Simulation summary

compound, symmetry, case, theory, remark, defect formation energy [eV]
ordered K0.8Na0.2Cl, "I4/m, no. 87", "neutral interstitial hydrogen, 30-atom cell, from the pure elements", GGA-PBEsol, -, 2.28
Cu, "Fm-3m, no. 225", "neutral interstitial hydrogen, 27-atom cell, from the pure elements", SCAN, doubtful: it includes the strain energy of another functional's geometry, 0.40
AuCuAl4, I422, "neutral Cu-on-Al antisite, 24-atom cell, from the pure elements", SevenNet-0 (machine-learned potential), -, 0.04
Zr2Ga, "I4/mcm, no. 140", "neutral zirconium on the gallium site, 24-atom cell, Zr-rich", r2SCAN meta-GGA, -, 0.66
ordered Ge0.5Si2.5N4, "Pm, no. 6", "neutral nitrogen vacancy defect (site 2 of 8), 28-atom cell, from the pure elements", PET-OMat-S+D3(BJ) (machine-learned potential), -, 4.11
tetragonal HfH2, -, "neutral hafnium vacancy defect, 48-atom cell, H-rich", GGA-PBEsol, -, 0.31
ScAlO3, "R3c, no. 161", "neutral oxygen vacancy defect, 40-atom cell, from the pure elements", GGA-PBEsol, -, 6.66
spinel MgRh2O4, "Fd-3m, no. 227", "neutral oxygen vacancy defect, 28-atom cell, from the pure elements", GGA-PBEsol, -, 3.09
SnC, "P63mc, no. 186", "neutral tin vacancy defect (site 2 of 2), 32-atom cell, Sn-rich", PET-OMat-S (machine-learned potential), -, 5.85
TaWSSe3, P3m1, "neutral Ta vacancy, 24-atom cell, from the pure elements", PBE+D3(BJ), -, 3.80
ordered LiTa0.5Nb0.5O3, "R3, no. 146", "neutral niobium on the tantalum site, 40-atom cell, from the pure elements", GGA-PBE, doubtful, 0.54
ReO3-type AlF3, -, "neutral fluorine vacancy defect, 32-atom cell, F-rich", revPBE, doubtful: it includes the strain energy of another functional's geometry, 6.48